Q: What does DFT (r2SCAN) give for La2BiO2 (I4/mmm)?
A: The contrast of the reflectance between polarisations at 633 nm is 21 points, the mean ε2 of the transitions between bands from 800 to 2500 nm is 0.3, the mean absorption of a small sphere in water from 700 to 1350 nm is 28.1 μm² per μm³ and the mean absorption of a small sphere in water from 400 to 700 nm is 6.0 μm² per μm³.

Task: estimate the DFT (r2SCAN) result for SrB$_5$C (P4mm, #99).
Answer: contrast of the reflectance between polarisations at 633 nm 5 points, mean ε2 of the transitions between bands from 800 to 2500 nm 8.9, mean absorption of a small sphere in water from 700 to 1350 nm 8.6 μm² per μm³ and mean absorption of a small sphere in water from 400 to 700 nm 32.5 μm² per μm³

Q: What does DFT (r2SCAN) give for ZnSc8Hf7N16 (R-3m)?
A: The contrast of the reflectance between polarisations at 633 nm is 8 points and the redness a* less yellowness b* is 34.

Task: estimate the DFT (r2SCAN) result for Rb$_7$Na$_6$Cu$_{30}$Au$_{14}$ (P4/mmm, #123) (wavelength: 633, thickness: 10).
Answer: contrast of the reflectance between polarisations at 633 nm 2 points and redness a* less yellowness b* 6.0

Q: What does DFT (r2SCAN) give for AlSb$_2$O$_6$ (P4$_2$/mnm, #136)?
A: The contrast of the reflectance between polarisations at 633 nm is 0 points, the mean ε2 of the transitions between bands from 800 to 2500 nm is 1.0, the mean absorption of a small sphere in water from 700 to 1350 nm is 24.3 μm² per μm³ and the mean absorption of a small sphere in water from 400 to 700 nm is 1.4 μm² per μm³.

Q: What does DFT (r2SCAN) give for HfN (P6$_3$/mmc, #194)?
A: The contrast of the reflectance between polarisations at 633 nm is 13 points.

Q: What does r2SCAN+rVV10 give for Mg2PdAgGeSb (R3m)?
A: The contrast of the reflectance between polarisations at 633 nm is 2 points and the redness a* less yellowness b* is 54.

Task: estimate the DFT (r2SCAN) result for Cs$_2$Ba$_3$O (Pmmn, #59).
Answer: contrast of the reflectance between polarisations at 633 nm 5 points, mean ε2 of the transitions between bands from 800 to 2500 nm 10.8, mean absorption of a small sphere in water from 700 to 1350 nm 29.8 μm² per μm³ and mean absorption of a small sphere in water from 400 to 700 nm 45.4 μm² per μm³